Compound & Symmetry & System & Functional & Remark & Result \\
\hline
ordered MgS0.5Se0.5 & C2/m & neutral Se-site vacancy (V_Se), under -2.4% of biaxial strain in the (11-20) plane ({110} on the underlying cubic axes), 72-atom cell, from the pure elements & RPBE & doubtful: it includes the strain energy of another functional's geometry & formation energy 3.1 eV \\
Zr4TiN5 & R-3m & S substituting for N (site 2 of 3), 20% S & r2SCAN & - & density of states within about 0.4 eV of the Fermi level 0.410 states/eV per atom \\
In2Sn & - & slab cut parallel to the (001) plane, about 7 Å thick ({110} on the underlying tetragonal axes), with Ga for the outermost In & PBEsol & - & density of states within about 0.2 eV of the Fermi level 0.430 states/eV per atom \\
Zr3CP & R3c & - & PBEsol & - & density of states within about 0.4 eV of the Fermi level 0.612 states/eV per atom \\